DFT results

formula, symmetry, case, theory, remark, result
Sn4GeS4Se6, Cm, "sheet, 1 layer", r²SCAN+D3(BJ)-ATM, -, electron affinity χ 5.42 eV
Ba3MgGe2 (010) surface, "Ibam, #72", film 15.3 angstroms in thickness, r²SCAN, -, electron affinity χ 1.60 eV
Ba4PdZn3, "Pmm2, #25", "neutral zinc vacancy defect (site 2 of 3), 32-atom cell, chemical potentials of the pure elements", HSE, doubtful: it includes the strain energy of another functional's geometry, E_form 0.60 eV
Nb2WSe2Te4, P3m1, "neutral W-on-Te antisite (site 4 of 4), 36-atom cell, from the pure elements", rVV10, -, E_form 3.09 eV